r²SCAN+U and HSE06 predicts that SrNi(SO4)2 (space group R-3) has an ε∞ of 2.82, an ionic part of the relative permittivity of 5.22, a real part of the refractive index of 1.68, an optical anisotropy Δn of 0.023, a reflectance in the transparent region below the gap of 0.064 and an αel of 12.6 Å³ per formula unit.

DFT-PBEsol gives Y5Zr3Ni16As12 (space group P-62m) a superconducting gap parameter Δ of 0.033 meV, a London magnetic penetration depth of 150 nm, a SC coherence length (ξ) of 690 nm, a renormalized Sommerfeld coefficient γ0(1 + λep) of 68 mJ/(K² mol of formula units), a total DOS at the Fermi level (both spins) of 0.58 per eV per atom and a plasma energy ħω_p of 1.5 eV.

r²SCAN+rVV10 gives K3OCl (space group Pnma) an isochoric specific heat capacity (298 K) of 0.702 J/g·K.

DFT-r2SCAN predicts that Zr3SnO8 (space group I-42m) has a nearest-neighbour bond length d(Sn–O) of 1.98 Å and a nearest-neighbour bond length d(Zr–O) of 2.07 Å.

DFT-r2SCAN gives TiMnIrSi (space group F-43m) (T = 300 K) a frequency at 50% cumulative lattice thermal conductivity of 93 cm⁻¹ and a frequency at 90% cumulative lattice thermal conductivity of 284 cm⁻¹.

DFT-r2SCAN gives KSH (space group P2_1/m) an ε∞ of 2.71, an ionic part of the relative permittivity of 3.07, a real part of the refractive index of 1.65, an optical anisotropy Δn of 0.061, a reflectance in the transparent region below the gap of 0.060 and an αel of 6.01 Å³ per formula unit.

r²SCAN+rVV10 and r²SCAN gives ordered Mg0.5Hg0.5Se (space group Pmn2_1) a position of the strongest Raman peak of 50 cm⁻¹, an area fraction of the most intense Raman line in per cent of 39, a Raman efficiency of the strongest peak of 1400 ×10⁻⁹ per cm per sr, a differential Raman cross section per unit volume summed over all lines of 3500 ×10⁻⁹ per cm per sr and an average electronic contribution to the dielectric constant of 6.69.

PBEsol with spin–orbit coupling predicts that Hf5MnZn4 (space group P4/mmm) has an a-axis plasma energy of 2.5 eV and a c-axis plasma frequency of 1.0 eV.

DFT-r2SCAN gives NaClO4 (space group Pnma) (remark: has imaginary modes; without LO-TO splitting) a maximum zone-center phonon frequency (no LO-TO splitting) of 1205 cm⁻¹.

DFT-r2SCAN gives Hf3SnO8 (space group P2) a dimensionless Fröhlich coupling strength for electrons of 2.58, an electron polaron binding energy Ep of 205 meV, an electron polaron mass of 1.9 m₀ and an average LO phonon energy of 77 meV.

PBEsol with spin–orbit coupling predicts that Ca2Pt3CuSi4 (space group P-4m2) has a superconducting gap parameter Δ of 0.15 meV, a relative spread of SC gap values of 45 %, a London magnetic penetration depth of 54 nm, a SC coherence length (ξ) of 540 nm, a renormalized Sommerfeld coefficient γ0(1 + λep) of 14 mJ/(K² mol of formula units) and a total DOS at the Fermi level (both spins) of 0.38 per eV per atom.

r²SCAN and r²SCAN+rVV10 predicts that PbSnTe2 (space group R3m) (remark: signs depend on the cell's orientation) has an electronic EO coefficient r33^el of -6.13 pm/V, an electronic EO coefficient r51^el of -0.98 pm/V, an electronic EO coefficient r13^el of -1.16 pm/V and an electronic EO coefficient r22^el of 0.91 pm/V.

r²SCAN with spin–orbit coupling predicts that electrons in Ag2HgSiTe2Se2 (space group C2) (remark: The undoped crystal's own electrons and holes change the coefficient by 10 μV/K or more up to 10¹⁹ per cm³ at 900 K, and the second set's often at heavier doping and lower temperature too. Those values hang on the gap, and on giving electrons and holes the same relaxation time. r2SCAN usually makes a gap too narrow. HSE06 gives these bands a gap of 0.88 eV) has a maximum S²σ/τ at 300 K of 5.4 ×10¹⁰ W/(m K² s), a maximum S²σ/τ at 600 K of 17 ×10¹⁰ W/(m K² s) and a maximum S²σ/τ at 900 K of 31 ×10¹⁰ W/(m K² s).

r²SCAN with spin–orbit coupling gives electrons in TiPdSi (space group Pnma) (remark: The undoped crystal's own electrons and holes change the coefficient by 10 μV/K or more up to 10²⁰ per cm³ at 300 K, up to 10²¹ at 600 K and up to 10²¹ at 900 K, and the second set's often at heavier doping and lower temperature too. Those values, of which some even have their sign reversed, hang on the overlap, and on giving electrons and holes the same relaxation time. HSE06 gives these bands no gap) a thermopower at 300 K for a doping level of 1e+18 cm⁻³ of 36 uV/K, a thermopower at 300 K for a doping level of 1e+19 cm⁻³ of 35 uV/K, a thermopower at 300 K for a doping level of 1e+20 cm⁻³ of 21 uV/K and a thermopower at 300 K for a doping level of 1e+21 cm⁻³ of -38 uV/K.

DFT-HSE06 predicts that Ca2BiAlO6 (space group P2_1/c) has an ε∞ of 4.06, a real part of the refractive index of 2.02, an optical anisotropy Δn of 0.013, a reflectance in the transparent region below the gap of 0.113 and an αel of 14.1 Å³ per formula unit.

DFT-r2SCAN gives BaMgH4 (space group Cmcm) an energy above hull (E_hull) of 5 meV per atom, a cohesive energy of the solid of 2.69 eV per atom and a crystal density of 3.40 g/cc.

HSE06 with spin–orbit coupling predicts that holes in Al2WO6 (space group P-31m) has a thermopower at 600 K for a doping level of 1e+18 cm⁻³ of 640 uV/K, a thermopower at 600 K for a doping level of 1e+19 cm⁻³ of 443 uV/K, a thermopower at 600 K for a doping level of 1e+20 cm⁻³ of 256 uV/K and a thermopower at 600 K for a doping level of 1e+21 cm⁻³ of 130 uV/K.

PBEsol with spin–orbit coupling predicts that rocksalt ThSe has a total e–ph coupling constant of 0.34, a Σλ_ν/λ for the three lowest phonon branches (ν = 1–3) of 88 %, a critical temperature for superconductivity of 0.00 K, a superconducting Tc from anisotropic theory of 0.00 K, a renormalized Sommerfeld coefficient γ0(1 + λep) of 4.5 mJ/(K² mol of formula units) and a total DOS at the Fermi level (both spins) of 0.71 per eV per atom. In the lab, it shows a superconducting temperature of 1.7 K.

DFT-r2SCAN gives SrY2Si3O10 (space group P-1) (at 300 K) a κph ∥ a of 3.5 W/(m·K), a lattice contribution to the b-axis thermal conductivity of 2.8 W/(m·K) and a phonon thermal conductivity parallel to c of 3.0 W/(m·K).

DFT-HSE06 gives MnInF3 (space group P-1) an ε∞ of 3.86, a real part of the refractive index of 1.96, an optical anisotropy Δn of 0.497, a reflectance in the transparent region below the gap of 0.106 and an αel of 9.35 Å³ per formula unit.

r²SCAN with spin–orbit coupling predicts that CuTaO3 (space group Pnma) (remark: The undoped crystal's own electrons and holes change the coefficient by 10 μV/K or more up to 10¹⁸ per cm³ at 600 K and up to 10²⁰ at 900 K, and the second set's often at heavier doping and lower temperature too. Those values, of which some even have their sign reversed, hang on the gap, and on giving electrons and holes the same relaxation time. r2SCAN usually makes a gap too narrow. HSE06 gives these bands a gap of 2.03 eV; The holes are so heavy that they may hop rather than move in bands, which the calculation assumes) has a ratio of electrical conductivity to relaxation time at 600 K without doping of 0.0062 ×10¹⁸ per Ω m s and a ratio of electrical conductivity to relaxation time at 900 K without doping of 0.20 ×10¹⁸ per Ω m s.

r²SCAN+U gives CaLaMnSnO6 (space group P1) an energy above hull (E_hull) of 40 meV per atom, a crystal density of 5.97 g/cc and a DFT+SOC formation energy of -2.759 eV per atom.

DFT-r2SCAN gives K2MoO2(P2O7) (space group C2/c) (T = 300 K) a κph ∥ a of 0.63 W/(m·K), a lattice contribution to the b-axis thermal conductivity of 0.59 W/(m·K) and a phonon thermal conductivity parallel to c of 1.2 W/(m·K).

r²SCAN and r²SCAN+rVV10 predicts that C6H8BKN4 (space group Cmc2_1) has a static dielectric constant κ of 3.

DFT-r2SCAN predicts that Yb2O2(CN2) (space group P-3m1) has an average vibrational frequency of the ytterbium atoms of 139 cm⁻¹, an average vibrational frequency of the carbon atoms of 853 cm⁻¹, an average vibrational frequency of the oxygen atoms of 451 cm⁻¹ and an average vibrational frequency of the nitrogen atoms of 557 cm⁻¹.

DFT-r2SCAN predicts that Al5C3N (space group P6_3/mmc) has a linear thermal expansion coefficient αa at 300 K of 2.7 ×10⁻⁶ K⁻¹, a b-axis CTE at 300 K of 2.7 ×10⁻⁶ K⁻¹ and an αc(300 K) of 14.0 ×10⁻⁶ K⁻¹.

r²SCAN+U predicts that Y2FeRuO7 (space group Imma) (T = 300 K) has a lattice thermal conductivity (kL) of 3.0 W/(m·K), an isotope-pure lattice thermal conductivity (LTC) of 3.0 W/(m·K), a lattice thermal conductivity at a grain size of 100 nm of 2.2 W/(m·K), a thermal diffusivity due to phonons of 1.1 mm²/s, an isochoric heat capacity Cv of 2.74 MJ/(m³ K) and a heat-capacity-weighted anharmonic phonon linewidth as a percentage of frequency of 4.9.

r²SCAN+U gives Zr9VO20 (space group P1) (remark: without LO-TO splitting) a maximum zone-center phonon frequency (no LO-TO splitting) of 747 cm⁻¹.

r²SCAN with spin–orbit coupling gives electrons in La2MgSnO6 (space group R-3) a thermopower at 900 K for a doping level of 1e+18 cm⁻³ of -865 uV/K, a thermopower at 900 K for a doping level of 1e+19 cm⁻³ of -667 uV/K, a thermopower at 900 K for a doping level of 1e+20 cm⁻³ of -469 uV/K and a thermopower at 900 K for a doping level of 1e+21 cm⁻³ of -276 uV/K.

DFT-r2SCAN gives SrCaSi (space group Pnma) (T = 600 K) an ω at 50% κph accumulation (100 nm grains) of 54 cm⁻¹ and an ω at 90% κph accumulation (100 nm grains) of 176 cm⁻¹.

DFT-r2SCAN predicts that YInO3 (space group P6_3cm) has a large-polaron binding energy for holes of 272 meV and an electron Fröhlich polaron binding energy of 101 meV.

r²SCAN+U and HSE06 predicts that PbCrO(BO3) (space group Pnma) has a maximum polar-mode LO frequency ωLO of 1332 cm⁻¹.